DFT results

- 4H-carborundum, As–N defect pair (As_Si–Nᵢ), 4H polytype, charge +1, spin 1/2, on the quasi-cubic site of Si, about C1 symmetry, nucleus: C with 4 Si at 1.86 to 1.89 Å, 2.81 Å from the atom with the most spin: r2SCAN on HSE06 geometries (remark: in a test radical the isotropic part was over 25% off the all-electron value) isotropic ¹³C hyperfine coupling a 18.6 MHz, axial ¹³C hyperfine coupling b (A∥ = a + 2b) 3.23 MHz